cubic Cu5Nb (space group F-43m), P = 6 GPa by PET-OMat-S (machine-learned potential) → frequency of the lowest Γ-point optical mode (negative values denote imaginary frequencies) 70.43 1/cm
monoclinic CuRhTi (space group C2/c) by HISS (remark: without LO-TO splitting) → maximum zone-center phonon frequency (no LO-TO splitting) 288 1/cm
spinel TiS2 by PBEsol+DMFT → largest persistent d-electron local moment in the paramagnet 0.000 μB, maximum instantaneous local moment of a d shell 1.435 μB
hexagonal Ag3Nb4 (space group P6/mmm) by MACE-MPA-0 (machine-learned potential) → frequency of the lowest Γ-point optical mode (negative values denote imaginary frequencies) 65.35 1/cm
trigonal Sn4Si3C (space group P3m1), +1.5% isotropic strain within the (0001) plane by r2SCAN → N(E) within ~0.2 eV of EF 0.084 states/eV per atom, strain energy per atom 5.288 meV/atom, half-trace of the in-plane stress tensor (compression negative) 2.252 GPa
CdSnPAs (space group I212121) by HSE06 → CBM effective mass 0.05 m_0
CaAg4P2 (space group Cmmm) by HSE06 (remark: without LO-TO splitting) → maximum zone-center phonon frequency (no LO-TO splitting) 415 1/cm
trigonal Ru3Ge2 (space group P-3m1) by PBEsol (remark: without LO-TO splitting) → maximum zone-center phonon frequency (no LO-TO splitting) 265 1/cm
K3TaSe3S (space group Cm) by HSE06 → frequency of the lowest Γ-point optical mode (negative values denote imaginary frequencies) 43.78 1/cm
tetragonal Ga2NiRuCa (space group I-4m2) by HSEsol → calculated band-gap energy 0.00 eV
hexagonal CoTaGe (space group P63mc) by r2SCAN → formation energy per atom -0.35 eV atom⁻¹
rhombohedral Au3PtCa2 (space group R-3m), lattice fixed to that of Ca2PtNi3 by r2SCAN → resistivity ρ at 300 K 14.7 μΩ·cm